First-principles data

Fm-3m Pd(100) on Fd-3m ZnAl2O4(110) / r2SCAN+rVV10 / shortest distance across: 2.07 Å / interface dipole: -0.142 eV
Fd-3m C(111) on Fm-3m BaF2(111) / r2SCAN+rVV10 / shortest distance across: 1.52 Å
monoclinic Ni3Sn4(100) with a TaN(10-11) [P-62m] overlayer / r2SCAN+rVV10 / shortest distance across: 1.88 Å / contact potential: -0.298 eV
orthorhombic Sr2In2O5(100) with a cubic TiN(100) overlayer / r2SCAN+rVV10 / shortest distance across: 1.72 Å
cubic AlAs(110) with a cubic Laves phase MgCu2(110) overlayer / r2SCAN+rVV10 / shortest distance across: 2.39 Å / interface dipole: -0.314 eV
cubic MgSe(100) with a face-centered cubic Pt(100) overlayer, coincidence cell 2 / r2SCAN+rVV10 / shortest distance across: 2.50 Å / interface dipole: 2.30 eV
rhombohedral AgScO2(01-12) with a tetragonal MoSi2(001) overlayer, coincidence cell 2 / r2SCAN+rVV10 / shortest distance across: 1.66 Å / interface dipole: 1.01 eV
tetragonal InGaAs2(001) [zincblende (100)] with a cubic TiN(100) overlayer / r2SCAN+rVV10 / shortest distance across: 2.08 Å / interface dipole: -1.48 eV
P63/mmc Sr(10-10) on Pnma Sr3SiO(010) / r2SCAN+rVV10 / shortest distance across: 2.31 Å / interface dipole: 0.657 eV
Pm-3m SrHg(110) on Fm-3m SrF2(110), fit 2 / r2SCAN+rVV10 / shortest distance across: 2.46 Å / interface dipole: 2.17 eV
Pnma CaTiO3(010) on Cmc21 SrBi2Ta2O9(100) / r2SCAN+rVV10 / shortest distance across: 1.96 Å / interface dipole: -1.26 eV
tetragonal Cu2HgGeS4(001) with a tetragonal TiAl3(001) overlayer / r2SCAN+rVV10 / shortest distance across: 2.46 Å / interface dipole: -0.662 eV
rhombohedral Bi2Te3(0001) with a cubic HfRu(111) overlayer / r2SCAN+rVV10 / shortest distance across: 2.80 Å / interface dipole: -0.202 eV
monoclinic ZnSiO3(100) with a tetragonal TaO2(110) overlayer / r2SCAN+rVV10 / shortest distance across: 1.90 Å / interface dipole: 0.377 eV
chalcopyrite-type CuPN2(100) with a hexagonal VB2(10-11) overlayer / r2SCAN+rVV10 / shortest distance across: 1.48 Å / interface dipole: -0.285 eV
tetragonal CuInS2(110) with a hexagonal MnAs(10-10) overlayer / r2SCAN+rVV10 / shortest distance across: 2.30 Å / interface dipole: -0.282 eV
orthorhombic PdF4(100) with a hexagonal TaB2(0001) overlayer / r2SCAN+rVV10 / shortest distance across: 1.88 Å
anticotunnite Cs2S(001) with a body-centered cubic Nb(110) overlayer / r2SCAN+rVV10 / shortest distance across: 2.51 Å / interface dipole: 3.87 eV
cubic AlAs(110) with a cementite-type Cr3C(010) overlayer / r2SCAN+rVV10 / shortest distance across: 2.29 Å / interface dipole: 0.314 eV
Pmn21 WTe2(001) on F-43m CdSe(110) / r2SCAN+rVV10 / shortest distance across: 3.62 Å / interface dipole: -0.205 eV
R3m NiS(10-11) on P21/m HfS3(001) / r2SCAN+rVV10 / shortest distance across: 2.27 Å / interface dipole: 0.631 eV
orthorhombic BaPdS2(110) with a face-centered cubic Pt(111) overlayer / r2SCAN+rVV10 / shortest distance across: 2.27 Å / interface dipole: 2.93 eV
Fm-3m Au(100) on I-42d AgGaS2(101) / r2SCAN+rVV10 / shortest distance across: 2.57 Å / interface dipole: 0.304 eV
rhombohedral LaAlO3(01-12) with a face-centered cubic Al(110) overlayer, coincidence cell 3 / r2SCAN+rVV10 / shortest distance across: 1.75 Å
rhombohedral NaInSe2(10-14) with an inverse perovskite Ti3AlN(100) overlayer / r2SCAN+rVV10 / shortest distance across: 2.68 Å / interface dipole: 0.149 eV
Im-3m Ta(110) on R-3m RbDyO2(10-14), fit 3 / r2SCAN+rVV10 / shortest distance across: 1.99 Å / interface dipole: 4.29 eV
Fm-3m Cu(100) on Pca21 CoAsS(010), fit 3 / r2SCAN+rVV10 / shortest distance across: 2.16 Å / interface dipole: -0.596 eV
tetragonal CdZnTe2(100) [zincblende (110)] with a hexagonal Cr2AlC(10-10) overlayer / r2SCAN+rVV10 / shortest distance across: 2.37 Å / interface dipole: 0.0538 eV
Cmcm Gd3NbO7(100) on F-43m CdS(110) / r2SCAN+rVV10 / shortest distance across: 2.20 Å
orthorhombic PtF4(110) with a fcc Cu(111) overlayer / r2SCAN+rVV10 / shortest distance across: 1.98 Å / interface dipole: -2.68 eV
monoclinic BeP2(110) with a face-centered cubic Au(111) overlayer / r2SCAN+rVV10 / shortest distance across: 2.33 Å / interface dipole: -0.128 eV
orthorhombic GdScO3(001) with a monoclinic HfTe3(001) overlayer / r2SCAN+rVV10 / shortest distance across: 3.30 Å / interface dipole: -0.428 eV